Simulation summary

r²SCAN+rVV10 run on Hg₂SnS₂Br₂ (P2₁/c) finished: bulk elastic modulus = 24 GPa
DFT (r2SCAN) run on perovskite calcium tantalum oxynitride finished: bulk elastic modulus = 199 GPa
DFT (r2SCAN) run on CaCu₂Al (P6₃/mmc) finished: bulk elastic modulus = 61 GPa
DFT (r2SCAN) run on Ti5N2 (C2/c) finished: bulk elastic modulus = 183 GPa
DFT (r2SCAN) run on Hf₂ZrFe₉ (R3̄m) finished: bulk elastic modulus = 159 GPa
r²SCAN+rVV10 run on ScMo₂O₆ (P2₁/c) finished: bulk elastic modulus = 229 GPa
r²SCAN+rVV10 run on La3Pt8Ga3 (Immm) finished: bulk elastic modulus = 139 GPa
DFT (r2SCAN) run on CePd₃In₂ (Pnma) finished: bulk elastic modulus = 103 GPa